First-principles data

We ran r²SCAN on the (210) face of CaZn11 [I4_1/amd, No. 141] and found that its E_surf is 1.05 J m-2.